{"formula": "Ti₈FeCoRh₂", "sg": "I4/mmm", "xc": "WC", "remark": "doubtful: it includes the strain energy of another functional's geometry", "energy of mixing from Ti4CoRh and Ti4FeRh in the P4/mmm structure [meV/atom]": 0.771}